Calculated properties

Within HSE06 with spin–orbit coupling, CdS0.1875Se0.8125/InAs0.5625P0.1875Sb0.25, (110) orientation, at the in-plane lattice constant of GaSb is found to have a hole barrier from the first layer into the second of -1.13 eV, a calculated first layer's gap of 1.44 eV and a calculated second layer's gap of 0.201 eV. SrHfO3/SrTiO3, (001) orientation, at the in-plane lattice constant of KTaO3 was studied in a dielectric-dependent hybrid with spin–orbit coupling, where its hole barrier from the first layer into the second equals -0.741 eV, its calculated first layer's gap equals 6.31 eV and its calculated second layer's gap equals 3.37 eV. In0.5625Al0.4375P/Ge, (110) orientation, at the in-plane lattice constant of Ge was studied in HSE06 with spin–orbit coupling, where its hole barrier from the first layer into the second equals -1.25 eV, its calculated first layer's gap equals 2.10 eV and its calculated second layer's gap equals 0.716 eV. In0.125Al0.875N/Al0.9375Ga0.0625N on GaN(0001) was studied in HSE06 with spin–orbit coupling (remark: this method failed a lab check: barrier for holes), where its hole barrier from the first layer into the second equals -0.0240 eV. Within HSE06 with spin–orbit coupling, Hg0.125Zn0.8125Mg0.0625Te/GaSb, (110) orientation, at the in-plane lattice constant of GaSb is found to have a hole barrier from the first layer into the second of -0.653 eV, a calculated first layer's gap of 1.62 eV and a calculated second layer's gap of 0.593 eV. ZnTe/Al0.4375Ga0.5625As0.3125Sb0.6875, (110) orientation, at the in-plane lattice constant of Hg0.25Mg0.75Se was studied in HSE06 with spin–orbit coupling, where its hole barrier from the first layer into the second equals -0.408 eV, its calculated first layer's gap equals 2.02 eV and its calculated second layer's gap equals 1.16 eV. Within a dielectric-dependent hybrid with spin–orbit coupling, AgNbO3/NaNbO3, (001) orientation, at the in-plane lattice constant of NaNbO3 is found to have a hole barrier from the first layer into the second of 1.09 eV, a calculated first layer's gap of 2.12 eV and a calculated second layer's gap of 3.53 eV. LaScO3/Ba0.5Pb0.5SnO3 on Ba0.5Pb0.5SnO3(001) was studied in a dielectric-dependent hybrid with spin–orbit coupling, where its hole barrier from the first layer into the second equals -0.00970 eV, its calculated first layer's gap equals 6.10 eV and its calculated second layer's gap equals 3.03 eV.